Simulation summary

A film, in (10-10) orientation, of Sn2Pd6Si (slab thickness of about 12 Å, indexed in the ordered cell, Pd atoms nearest the surface replaced with Ag) was studied in PBEsol, where its mean distance to the nearest neighbour equals 2.534 Å, its height between the outermost atoms equals 10.53 Å and its distance from a replaced site to the nearest atom of the rest of the film equals 2.705 Å.

Within r2SCAN, the (010) facet of Pt2Ti [Immm, no. 71] (11.3 Å thick film) is found to have a mean distance to the nearest neighbour of 2.652 Å, a distance between the film's outermost nuclei of 9.300 Å and a shortest distance between two atoms of 2.585 Å.

The (101) facet of Au2IrMg3 [P4/mmm, no. 123] (15.0 Å thick film) was studied in r2SCAN, where its mean distance to the nearest neighbour equals 2.713 Å, its distance between the film's outermost nuclei equals 13.98 Å and its shortest distance between two atoms equals 2.597 Å.

Within r2SCAN, the (110) facet of SnIrMnTi [F-43m, no. 216] (8.7 Å thick film) (remark: doubtful) is found to have a mean distance to the nearest neighbour of 2.629 Å, a distance between the film's outermost nuclei of 8.484 Å and a shortest distance between two atoms of 2.488 Å.

A film, in (110) orientation, of GaInYLa (~8 Å thick, outermost In replaced by Pb) was studied in PBEsol, where its mean distance to the nearest neighbour equals 3.141 Å, its height between the outermost atoms equals 6.182 Å and its distance from a replaced site to the nearest atom of the rest of the film equals 3.162 Å.

The (001) surface of AuAl [P4/nmm] (10.5 Å film) was studied in r2SCAN, where its mean distance to the nearest neighbour equals 2.552 Å, its distance between the film's outermost nuclei equals 8.437 Å and its shortest distance between two atoms equals 2.487 Å.

Within r2SCAN, the (001) surface of PbSnSe2 [Cmmm] (15.1 Å film) is found to have a mean distance to the nearest neighbour of 2.891 Å, a distance between the film's outermost nuclei of 12.11 Å and a shortest distance between two atoms of 2.802 Å.

The (110) facet of CrPdO4 [I4_1md, no. 109] (6.7 Å thick film) was studied in r2SCAN, where its mean distance to the nearest neighbour equals 1.816 Å, its distance between the film's outermost nuclei equals 6.249 Å and its shortest distance between two atoms equals 1.682 Å.

Within r2SCAN, the (10-11) facet of Al2Cu5 [R-3m, no. 166] (11.5 Å thick film) is found to have a mean distance to the nearest neighbour of 2.479 Å, a distance between the film's outermost nuclei of 10.48 Å and a shortest distance between two atoms of 2.430 Å.

Within PBEsol, a film, in (001) orientation, of Mo2Nb6Hf (slab thickness of about 9 Å, indexed in the ordered cell, Nb atoms nearest the surface replaced with V) is found to have a mean distance to the nearest neighbour of 2.611 Å, a height between the outermost atoms of 7.441 Å and a distance from a replaced site to the nearest atom of the rest of the film of 2.419 Å.

Within r2SCAN, the (010) facet of AlIn2 [Fddd, no. 70] (4.8 Å thick film) is found to have a mean distance to the nearest neighbour of 2.869 Å, a distance between the film's outermost nuclei of 3.252 Å and a shortest distance between two atoms of 2.818 Å.

The (110) facet of IrRuO4 [I4_1md, no. 109] (8.9 Å thick film) was studied in r2SCAN, where its mean distance to the nearest neighbour equals 1.924 Å, its distance between the film's outermost nuclei equals 8.620 Å and its shortest distance between two atoms equals 1.891 Å.

The (100) surface of Mn4RhCo3 [I4/mmm] (4.0 Å film) was studied in r2SCAN, where its mean distance to the nearest neighbour equals 2.476 Å, its distance between the film's outermost nuclei equals 3.024 Å and its shortest distance between two atoms equals 2.308 Å.

The (100) facet of ScLuO3 [Pnma, no. 62] (8.4 Å thick film) was studied in HSE06, where its mean distance to the nearest neighbour equals 2.053 Å, its distance between the film's outermost nuclei equals 7.229 Å and its shortest distance between two atoms equals 1.969 Å.

Within r2SCAN, the (11-20) surface of FrOsF6 [R-3] (4.0 Å film) is found to have a mean distance to the nearest neighbour of 2.045 Å, a distance between the film's outermost nuclei of 2.925 Å and a shortest distance between two atoms of 1.886 Å.

Within PBEsol, a film, in (100) orientation, of In5Ag4 (~10 Å thick, outermost In replaced by Sn) is found to have a mean distance to the nearest neighbour of 2.860 Å, a height between the outermost atoms of 9.752 Å and a distance from a replaced site to the nearest atom of the rest of the film of 2.877 Å.

The (100) facet of FeMnBaAs2 [I-4m2, no. 119] (7.9 Å thick film) was studied in r2SCAN, where its mean distance to the nearest neighbour equals 2.597 Å, its distance between the film's outermost nuclei equals 6.794 Å and its shortest distance between two atoms equals 2.341 Å.

Within r2SCAN, the (010) facet of ZnHg2SeTe2 [Cm, no. 8] (6.6 Å thick film) is found to have a mean distance to the nearest neighbour of 2.575 Å, a distance between the film's outermost nuclei of 5.013 Å and a shortest distance between two atoms of 2.380 Å.

The (100) facet of Sc4SiSe3 [I4/mmm, no. 139] (8.1 Å thick film) was studied in r2SCAN, where its mean distance to the nearest neighbour equals 2.645 Å, its distance between the film's outermost nuclei equals 5.787 Å and its shortest distance between two atoms equals 2.529 Å.

Within r2SCAN, the (001) facet of Rh4Ir5 [I4/mmm, no. 139] (5.7 Å thick film) is found to have a mean distance to the nearest neighbour of 2.634 Å, a distance between the film's outermost nuclei of 3.705 Å and a shortest distance between two atoms of 2.629 Å.

Within PBEsol, the (110) surface of WMn2Ga [P4/mmm] (4.2 Å film) is found to have a mean distance to the nearest neighbour of 2.451 Å, a distance between the film's outermost nuclei of 2.861 Å and a shortest distance between two atoms of 2.403 Å.

The (010) facet of Ni3Pd [C2/m, no. 12] (5.2 Å thick film) was studied in PBEsol, where its mean distance to the nearest neighbour equals 2.402 Å, its distance between the film's outermost nuclei equals 3.990 Å and its shortest distance between two atoms equals 2.358 Å.

Within r2SCAN, the (0001) facet of RhIr2Sc4 [R-3m, no. 166] (14.6 Å thick film) is found to have a mean distance to the nearest neighbour of 2.717 Å, a distance between the film's outermost nuclei of 12.78 Å and a shortest distance between two atoms of 2.682 Å.

Within r2SCAN, the (010) facet of PdMgCa [Pnma, no. 62] (8.6 Å thick film) is found to have a mean distance to the nearest neighbour of 2.774 Å, a distance between the film's outermost nuclei of 6.530 Å and a shortest distance between two atoms of 2.629 Å.

Within PBEsol, the (110) facet of BiPu [Fm-3m, no. 225] (11.1 Å thick film) (remark: not the ground state) is found to have a mean distance to the nearest neighbour of 3.124 Å, a distance between the film's outermost nuclei of 9.136 Å and a shortest distance between two atoms of 3.083 Å.

The (010) facet of Pd2Co [Immm, no. 71] (9.2 Å thick film) was studied in r2SCAN, where its mean distance to the nearest neighbour equals 2.607 Å, its distance between the film's outermost nuclei equals 7.556 Å and its shortest distance between two atoms equals 2.574 Å.

Within r2SCAN, the (11-20) facet of AlWN2 [P3m1, no. 156] (7.5 Å thick film) is found to have a mean distance to the nearest neighbour of 1.880 Å, a distance between the film's outermost nuclei of 6.331 Å and a shortest distance between two atoms of 1.776 Å.

The (11-20) facet of In2CuNi2 [P3m1, no. 156] (4.2 Å thick film) was studied in r2SCAN, where its mean distance to the nearest neighbour equals 2.475 Å, its distance between the film's outermost nuclei equals 2.956 Å and its shortest distance between two atoms equals 2.408 Å.

The (100) surface of Zn2ZrF8 [C2/m] (9.4 Å film) was studied in HSE06, where its mean distance to the nearest neighbour equals 1.994 Å, its distance between the film's outermost nuclei equals 7.424 Å and its shortest distance between two atoms equals 1.968 Å.

The (100) facet of AlV5 [Cmmm, no. 65] (4.3 Å thick film) was studied in r2SCAN, where its mean distance to the nearest neighbour equals 2.438 Å, its distance between the film's outermost nuclei equals 2.295 Å and its shortest distance between two atoms equals 2.376 Å.

The (100) facet of PbFCl-type HoSF (5.6 Å thick film) was studied in PBEsol, where its mean distance to the nearest neighbour equals 2.425 Å, its distance between the film's outermost nuclei equals 5.757 Å and its shortest distance between two atoms equals 2.190 Å.

The (001) surface of Zr2TiO6 [P42/mnm] (14.1 Å film) was studied in HSE06, where its mean distance to the nearest neighbour equals 1.954 Å, its distance between the film's outermost nuclei equals 12.49 Å and its shortest distance between two atoms equals 1.843 Å.